ilmenite lithium niobate; DFT-PBEsol; energy difference ΔE with respect to the P4mm phase -50.32 meV/atom